Computed values

transition-state theory on rev-vdW-DF2//r²SCAN+rVV10 run on silicon (100)-(2×1) surface in which every dimer carries one OH group and one hydrogen atom (OH always on the same side of the row), tetrakis(dimethylamido)hafnium adsorbed on a full inhibitor layer of (dimethylamino)trimethylsilane (bound by SiMe3(NMe2) + H* → SiC3H9* + C2H7N; 3.4 per nm²), less one molecule per cell,, 1.18 nm² cell, gas at 10 Pa (remark: not checked against measurements; with estimated vibrations) finished: log10 of the equilibrium fractional coverage by the intact molecule, ignoring reactions (250 °C) = -8.5